Simulation summary

Ag2HgSiSe2Te2 (Aem2) by DFT (r2SCAN) → median energy of optical transitions 3.692 eV